At the r2SCAN level, a Zn atom (bonded to 4 O; 3.90 Å from the defect) (the higher in coupling of 2 such) at an O vacancy (charge 0; the missing O was bonded to 1 Ga and 3 Zn; nearest metals Zn at 1.4 Å, Zn at 1.8 Å, Zn at 2.1 Å, Ga at 2.2 Å and Ga at 3.5 Å) in amorphous oxide of Ga and Zn in the atomic ratio 1:1 (remark: such values missed their lab check; a learned potential made the glass) shows a zinc-67 quadrupolar coupling C_Q of 27.5 MHz and a η (EFG) of 0.85.
According to HSE06, a nearest-neighbor Sc_Si–As_Si pair in 4H-SiC (4H polytype, charge +1, spin 1/2, on the hexagonal site of Si and the quasi-cubic site of Si, about Cs symmetry, nucleus: Si with 4 C at 1.86 to 1.88 Å, 1.86 Å from the atom with the most spin, mean of 2 alike) has a Voronoi atomic spin population ρ of 0.001 electrons, a N_s↑ − N_s↓ in the atom's PAW sphere of -0.003 electrons, a local p-channel spin population (PAW-sphere projection) of -0.007 electrons and a d-projected spin magnetization within the atom's PAW sphere of 0.009 electrons.
According to r2SCAN+rVV10, initially bare ZrN(100), after adsorbing 1.2 Br per nm² (0.84 nm² cell) has a Bader charge state (average net charge) of newly added Br attached to 1 Zr of -0.74 e and an average Br–Zr bond length of added Br bonded to 1 Zr of 2.659 Å.
At the HSE06 level, an H atom trapped in an O vacancy in amorphous In-Ga-Sn-Zn oxide (In:Ga:Sn:Zn = 2:1:1:2) (Fermi level at the conduction band minimum, against ½O2 and ½H2) (remark: a learned potential made the glass; not checked against measurements) shows a formation energy spread (1σ) over sites at charge +1 of 0.48 eV.